Calculated properties

Within learned potential, on a structure that it relaxed and DFT didn't, the (001) surface of LaFe2Ge2 in I4/mmm is found to have a MLIP adsorption energy of C (MLIP-relaxed structure, no DFT relaxation) of 1.80 eV, a MLIP adsorption energy of O (MLIP-relaxed structure, no DFT relaxation) of -0.73 eV and a MLIP-predicted adsorption energy difference (C minus O) at the MLIP-optimized geometry without DFT reoptimization of 2.54 eV. The (001) surface of HoNiBi2 in P4/nmm was studied in learned potential, on a structure that it relaxed and DFT didn't, where its MLIP adsorption energy of C (MLIP-relaxed structure, no DFT relaxation) equals 3.62 eV, its E_ads of CH3 (MLIP energy and geometry, no DFT relaxation) equals 0.62 eV and its MLIP adsorption energy of C relative to that of CH3 (MLIP-relaxed structure, no DFT relaxation) equals 2.99 eV. The (111) surface of Rh3Ga3Ge4 in Im-3m was studied in learned potential, on a structure that it relaxed and DFT didn't, where its MLIP adsorption energy of C (MLIP-relaxed structure, no DFT relaxation) equals 3.41 eV, its E_ads of CH3 (MLIP energy and geometry, no DFT relaxation) equals 0.27 eV and its MLIP adsorption energy of C relative to that of CH3 (MLIP-relaxed structure, no DFT relaxation) equals 3.15 eV.